DFT results

r²SCAN predicts that LiNdO2 (P21/c) has a crystal density of 6.15 g/cm³ and an energy above the convex hull of competing phases of -9 meV atom⁻¹.